First-principles data

At the PBEsol+D3(BJ) level, Zn2Si2P2SbAs (P1) (remark: doubtful: it includes the strain energy of another functional's geometry) shows a ΔE_mix vs. Cc ZnSiPAs and Cc ZnSiPSb of 12.04 meV per atom.